DFT results

compound; symmetry; system; theory; remark; result
TiSn2Si3O12; P2; -; r2SCAN+rVV10; -; E_form -2.55 eV per atom
Mo2S3Se; P21/m; -; PBE+D3(BJ); -; "unit cell dimension a 5.502 angstrom; lattice parameter b 3.179 angstrom; c lattice constant 12.28 angstrom; ρ_calc 5.673 g/cm^3; mean nearest-neighbor separation 2.419 angstrom; angle β between the conventional lattice vectors a and c 90.43 deg"
Fe2CoNi; P4/mmm; (110) surface plane, thickness t = 8.1 Å; DFT-LDA; -; "density of electronic states g(E) within roughly 0.2 eV on either side of the Fermi level 0.963 states/eV per atom; spin polarization ratio near the Fermi energy -58.70 %; max. atomic spin moment m_s 2.817 Bohr magnetons"
TaNbAl6; C2/m; (010) surface plane, thickness t = 7.7 Å; DFT (PBE); -; density of electronic states g(E) within roughly 0.2 eV on either side of the Fermi level 0.566 states/eV per atom
Fe3Co2Ni3; Pm; -; LAK; -; "density of electronic states g(E) within roughly 0.4 eV on either side of the Fermi level 0.633 states/eV per atom; spin polarization ratio near the Fermi energy -64.97 %; max. atomic spin moment m_s 2.979 Bohr magnetons"
Ba2TiSnO6; Fm-3m; -; DFT (PBE); doubtful: it includes the strain energy of another functional's geometry; E_form -2.56 eV per atom
zinc-blende SiGe; -; (110) surface plane, 9.8 Å slab, dangling bonds saturated with H; PET-MAD-S 1.6 (machine-learned potential); -; surface energy γ relative to the bulk crystal and gas-phase H2 0.319 J/m2
ScAl2Ru3; P-3m1; -; PET-MAD-S 1.6 (machine-learned potential); -; "shear modulus (VRH average) 82.98 GPa; Young's modulus (Voigt–Reuss–Hill average) 215.5 GPa; Γ-point frequency of the computational cell's topmost phonon branch 306.9 cm-1; excess enthalpy over a mechanical mixture of Pm-3m ScRu and Pm-3m AlRu 13.15 meV per atom; Poisson's ratio from the Hill-averaged bulk and shear moduli 0.298; polycrystalline longitudinal elastic wave velocity v_l 6.097 km/s"